Compound & System & Method & Remark & Optical charge transition level from -3 to -4 with respect to the VBM of single-layer WS$_2$, positive upward [eV] & Relaxation energy after the vertical transition from charge -3 to -4 [eV] & Optical charge transition level from -4 to -3 with respect to the VBM of single-layer WS$_2$, positive upward [eV] & Relaxation energy after the vertical transition from charge -4 to -3 [eV] & ΔQ = (Σ m$_i$ ΔR_i²)^½ between charge states -3 and -4 [amu^½ Å] \\
\hline
W vacancy near the interface of amorphous HfO$_2$ on monolayer WS$_2$ & interface 2, 3.1 Å into the single-layer WS$_2$, bonded to 6 S & HSE06+D3(BJ) & one site in one model; one charge is only metastable; the carrier is trapped on other atoms nearby; not converged with the cell's size; this method missed its lab check & 2.63 & 0.25 & 2.20 & 0.17 & 2.2 \\